Calculated properties

the aqueous cleavage of the Si-O bond of Si(CH=CH2)(OH)2-OSiH3 (a cluster model of a low-k film or a silane's monolayer) by acid hydrolysis with H3O⁺, 3 further explicit waters, etchant at 1 mol/L, associative path by LC-ωPBE-D3(BJ)/SMD//B3LYP-D4 (remark: this method missed its lab check; the change with temperature is unreliable; a structure keeps a stray imaginary mode; probably too high, as the hydronium must stay beside the bond) => log10(k$_{Eyring}$/s⁻¹) per bond at 80 °C with 1 mol/L etchant -1.9, log10(k$_{Eyring}$/s⁻¹) per bond at 160 °C with 1 mol/L etchant -1.1
Si(100)-(2×1), with one F on each dimer atom, C atom (in C2H6Al; bonded to 3 H and Al; one of 2 alike) of reacted AlMe3 (split into C2H6AlF (with F from the slab, on F) and CH3 (on Si)), coverage 0.85 per nm² by r2SCAN ΔSCF on r2SCAN+rVV10 geometries (remark: its lab check passed, but had no case like this; other products may be lower) => C 1s XPS binding energy referred to the vacuum level of the surface before adsorption and calibrated to a single measured peak 288.95 eV
a-SiO$_{2}$, 1.4 free OH per square nanometre, top Si atom (originally bonded to 4 O) carrying 4 OCH3 (the surface has 4 H on its O atoms), 1.45 nm² cell by r2SCAN+rVV10 (remark: another bridge of the slab opens too; one patch of a glass that a learned potential made; the site is in a strained three-membered ring; the surface is metastable, as it has a lower form) => Bader charge q of the silicon atom 3.32 e, Q$_{Bader}$(ligands, total) -3.27 e, Si atom outward displacement 1.33 Å, number of unbroken bonds between the Si atom and the surface 0.0
fluorinated monoclinic ZrO$_{2}$($\bar{1}$11) surface at a F coverage of 18.0 nm⁻², reaction Zr* + 4 F* + 3 Hhfac(g) → Zr vacancy + ZrF(hfac)3(g) + 3 HF(g) at a top Zr atom (originally bonded to already come out onto the surface, 6.4 Å from its site, and has 6 F), in a rebuilt form of the surface, 1.33 nm² cell by rev-vdW-DF2//r2SCAN+rVV10 (remark: r2SCAN+rVV10 missed its lab check on which materials etch; the surface has many rebuilt forms, and lower ones may exist; the surface is metastable, as it has a lower form) => overall reaction energy per atom removed 1.82 eV
amorphous 2:1:1 indium-gallium-zinc oxide, Zn atom (bonded to 4 O at 1.89 to 2.05 Å), defect-free, quenched sample 3 by LAK on r2SCAN geometries (remark: such values missed their lab check; a learned potential made the glass) => zinc-67 quadrupolar coupling C_Q -11.5 MHz
amorphous In-Ga mixed oxide with a molar In-to-Ga ratio of 3:1, O atom (bonded to 4 In at 2.06 to 2.54 Å), defect-free, quenched sample 3 by LAK on r2SCAN geometries (remark: such values missed their lab check; a learned potential made the glass) => ¹⁷O QCC (C_Q) 1.67 MHz
the aqueous cleavage of the Si-O bond of Si(OH)3-OSiH3 (a cluster model of SiO2) by F⁻, no further explicit waters, etchant at 1 mol/L, associative path by PBE0-D3(BJ)/SMD//B3LYP-D4 (remark: this method missed its lab check; the change with temperature is unreliable; with so few waters the separated reactants lie too high, so the etchant seems too reactive) => log10(k$_{Eyring}$/s⁻¹) per bond at 80 °C with 1 mol/L etchant 7.3
reaction Ta(N(CH3)2)3(NH3)* → Ta(HN(CH3)2)(N(CH3)2)2(NH2)* on N-terminated ε-TaN(10-11) by rev-vdW-DF2 (remark: this method missed its lab check) => E$_{TS}$ − E$_{IS}$, with the adsorbed reactant as initial state 0.83 eV